Computed values

r2SCAN+rVV10 predicts that the reaction O-H* + NbF5 → O-NbF4* + HF (first ligand exchange) on OH-terminated α-cristobalite SiO$_{2}$(101) with 4.9 OH nm⁻² as single silanols (1.63 nm² cell) has a saddle-point distance R(H···F) of the bond formed in the reaction of 1.62 Å, a saddle-point distance R(Nb···O) of the bond formed in the reaction of 2.03 Å, a saddle-point distance R(O···H) of the bond broken in the reaction of 1.01 Å and a saddle-point distance R(Nb···F) of the bond broken in the reaction of 1.97 Å.
r2SCAN+rVV10 gives the reaction O-H* + MoF6 → O-MoF5* + HF on 4H-SiC(0001), with one OH on each top Si atom (0.98 nm² cell) (remark: on the hexagonally stacked one of this polytype's two terraces) a H–F separation at the saddle point for the bond that forms of 0.97 Å, a Mo–O separation at the saddle point for the bond that forms of 1.85 Å, an O–H separation at the saddle point for the bond that breaks of 1.54 Å, a Mo–F separation at the saddle point for the bond that breaks of 2.73 Å, a minimum possible magnitude of the transition state's imaginary frequency of 107 1/cm and a ZPE correction to E$_{TS}$ (reference: separated reactants) of 0.00 eV.